Computed values

amorphous SiO2 with 4.1 OH per 100 Å² of surface, reaction O-[C3H9Si]* + SiH(NMe2)3 → O-SiH(NMe2)2* + [C3H9Si]NMe2 (SiH(NMe2)3 = tris(dimethylamino)silane) at a full inhibitor layer of (dimethylamino)trimethylsilane (bound by SiMe3(NMe2) + H* → SiC3H9* + C2H7N; 2.8 per nm²), less one molecule per cell,, 1.45 nm² cell, gas at 10 Pa
functional: transition-state theory on HSE06-D3(BJ)//r²SCAN+rVV10
remark: not checked against measurements; one patch of a glass that a learned potential made; the slab has a lower form; with estimated vibrations
base-10 logarithm of the per-site net rate in s⁻¹ at 150 °C, assuming no competing reactions: -26.0
base-10 logarithm of the per-site net rate in s⁻¹ at 250 °C, assuming no competing reactions: -21.6
base-10 logarithm of the per-site net rate in s⁻¹ at 350 °C, assuming no competing reactions: -18.6